InGa3Sb3As in Amm2 by DFT-PBE (remark: doubtful) -> Debye temperature derived from elastic moduli 228.5 K
Na8TeSeO10 in P1 by MACE-MPA-0 (machine-learned potential) -> Debye temperature derived from elastic moduli 437.7 K
In2Ga3Sb5 in Imm2 by MACE-MPA-0 (machine-learned potential) -> Debye temperature derived from elastic moduli 211.4 K
CaSn3Ta4O14 in R-3m, #166 by SevenNet-0 (machine-learned potential) -> Debye temperature derived from elastic moduli 443.8 K
scandium aluminate (ScAlO3) in C2/m, #12 by MACE-MPA-0+D3(BJ) (machine-learned potential) -> Debye temperature derived from elastic moduli 710.0 K
Hg2ZnTe3 in Cc, #9 by PET-MAD-S 1.6 (machine-learned potential) -> Debye temperature derived from elastic moduli 156.4 K
ordered Ge0.375Si0.625 in Amm2, #38 by DFT-r2SCAN -> Debye temperature derived from elastic moduli 510.1 K
ordered Cs0.5K0.5CdCl3 in Fm-3m, #225 by DFT-PBEsol -> Debye temperature derived from elastic moduli 225.2 K
Li2KAgF4 in I-4, #82 by PET-MAD-S 1.6 (machine-learned potential) -> Debye temperature derived from elastic moduli 289.4 K
Li4PH in I41/a by DFT-PBEsol -> Debye temperature derived from elastic moduli 470.8 K
In5GaAs6 in Cm, #8 by SevenNet-l3i5+D3(BJ) (machine-learned potential) -> Debye temperature derived from elastic moduli 222.2 K
ordered Ba0.5Ca0.5SnO3 in Fm-3m, #225 by MACE-MPA-0 (machine-learned potential) -> Debye temperature derived from elastic moduli 515.0 K